Simulation summary

| compound | space group | system | theory | remark | result |
|---|---|---|---|---|---|
| Ta6BSi2 | P-62m, No. 189 | - | DFT (PBEsol) | - | density of states at the Fermi level 0.980 states/eV per atom |
| ZrSSe | - | free-standing 2D crystal | DFT (PBEsol) | doubtful | electron affinity 5.20 eV |
| SrV2AgO6 | Cmmm, No. 65 | - | PBE+U | - | magnetic moment 0.10 μB per atom |
| LaB6 | Pm-3m, No. 221 | (001) biaxial strain, ε_∥ = +3%, ε_⊥ = 0 | DFT (PBEsol) | - | mean distance to the nearest neighbour 1.889 Å; shortest distance from B to its first shell of neighbours 1.653 Å; longest distance from B to its first shell of neighbours 1.801 Å |
| Ti2IrRuSi4 | Pm, No. 6 | - | PET-OMat-S (machine-learned potential) | - | volume 14.2 Å³ per atom |
| TiW2NbSi4 | Pmm2, No. 25 | - | r2SCAN meta-GGA | - | volume 14.9 Å³ per atom |
| TaNbCN | P6_3mc, No. 186 | - | PET-OMat-S (machine-learned potential) | - | shear modulus (Hill average) 162.2 GPa; Young's modulus (Hill average) 410.0 GPa; elastic constant C11 503.4 GPa; elastic constant C12 148.5 GPa; elastic constant C13 198.1 GPa; elastic constant C33 514.5 GPa |
| Ta2TiC3 | P-3m1 | -0.75% biaxial strain in the (11-20) plane | SevenNet-l3i5 (machine-learned potential) | - | energy relative to the unstrained cell 2.115 meV/atom; mean in-plane stress, positive in tension -4.170 GPa |
| CoNiSi2 | Pmn2_1, No. 31 | using the CoNiGe2 cell parameters | PW91 | - | density of states within about 0.2 eV of the Fermi level 0.396 states/eV per atom |
| PtO2 | - | free-standing 2D crystal, biaxial strain ε_∥ = +1.6% | DFT (PBEsol) | - | electron affinity 5.36 eV |
| FeCo3 | Pm-3m, No. 221 | - | SCAN | - | calculated band gap 0.00 eV |
| MgZn5O6 | P31m, No. 157 | -2.25% (0001) biaxial strain | DFT (PBE) | - | lattice constant a 5.566 Å; lattice constant c 5.394 Å; density 5.132 g/cm³; mean distance to the nearest neighbour 1.979 Å; shortest distance from Mg to its first shell of neighbours 1.964 Å; longest distance from Mg to its first shell of neighbours 1.980 Å |
| InGa5As6 | Cm, No. 8 | - | DFT (PBEsol) | doubtful: the gap is so narrow that the bands may be crossed or inverted | calculated smallest direct gap 0.120 eV |
| BaB2ZrO6 | R-3, No. 148 | -1% (0001) biaxial strain | DFT (PBEsol) | - | electron effective mass 1.57 electron masses |
| Hf3ZrO8 | Amm2 | - | DFT (PBEsol) | - | lowest optical phonon at the zone centre (negative if imaginary) 87.82 cm⁻¹; mean electronic relative permittivity 5.250; long-wavelength refractive index (mean over directions) 2.291 |
| Sc2BiAlO6 | R3, No. 146 | - | RPBE | - | electron effective mass 0.86 electron masses |